Computed values

HSE06 (partly with r²SCAN force constants) + T-matrix and Boltzmann transport run on diamond cubic Si in Fd-3m, cubic, Mg on a lattice site (MgSi), charge -2, no free-carrier scattering (remark: the same calculation in r2SCAN missed its lab check on dopants that give free carriers) finished: lattice thermal conductivity at room temperature for a defect concentration of 1 × 10¹⁷ cm⁻³ = 173 W m⁻¹ K⁻¹, phonon heat conductivity for 1 × 10¹⁸ defects per cubic centimetre at room temperature = 170 W m⁻¹ K⁻¹, phonon thermal conductivity at room temperature and a defect density of 1 × 10¹⁹ cm⁻³ = 149 W m⁻¹ K⁻¹, kph (300 K, defect conc. 1e20 cm⁻³) = 93.7 W m⁻¹ K⁻¹, κL at room temperature with 1 × 10²¹ defects/cm³ = 37.5 W m⁻¹ K⁻¹
HSE06 (partly with r²SCAN force constants) + T-matrix and Boltzmann transport run on cubic InAs in F-43m, cubic, substitutional F impurity at the As site (FAs), charge +2, F relaxed off the site, no free-carrier scattering (remark: the same calculation in r2SCAN missed its lab check on dopants that give free carriers; the defect's scattering is probably a little low) finished: lattice thermal conductivity at room temperature for a defect concentration of 1 × 10¹⁷ cm⁻³ = 27.1 W m⁻¹ K⁻¹, phonon heat conductivity for 1 × 10¹⁸ defects per cubic centimetre at room temperature = 25.5 W m⁻¹ K⁻¹, phonon thermal conductivity at room temperature and a defect density of 1 × 10¹⁹ cm⁻³ = 18.8 W m⁻¹ K⁻¹, kph (300 K, defect conc. 1e20 cm⁻³) = 9.16 W m⁻¹ K⁻¹, κL at room temperature with 1 × 10²¹ defects/cm³ = 3.59 W m⁻¹ K⁻¹
HSE06 (partly with r²SCAN force constants) + T-matrix and Boltzmann transport run on β-Ga2O3 in C2/m, monoclinic, substitutional In impurity at the Ga site (InGa), octahedral Ga site, neutral, 1e20 defects/cm³, averaged over directions (remark: the same calculation in r2SCAN missed its lab check) finished: lattice thermal conductivity κL at room temperature for a boundary mean free path of 20 nm = 5.33 W m⁻¹ K⁻¹, lattice thermal conductivity κL at room temperature for a boundary mean free path of 100 nm = 8.36 W m⁻¹ K⁻¹, lattice thermal conductivity κL at room temperature for a boundary mean free path of 1000 nm = 12.4 W m⁻¹ K⁻¹
r²SCAN + T-matrix and Boltzmann transport run on zincblende GaAs, substitutional Si impurity at the Ga site (SiGa), charge +1, no free-carrier scattering, 1e20 defects/cm³ (remark: this method missed its lab check on dopants that give free carriers; the defect's scattering is probably a little low) finished: lattice thermal conductivity κL at room temperature for a boundary mean free path of 20 nm = 6.31 W m⁻¹ K⁻¹, lattice thermal conductivity κL at room temperature for a boundary mean free path of 100 nm = 13.4 W m⁻¹ K⁻¹, lattice thermal conductivity κL at room temperature for a boundary mean free path of 1000 nm = 24.9 W m⁻¹ K⁻¹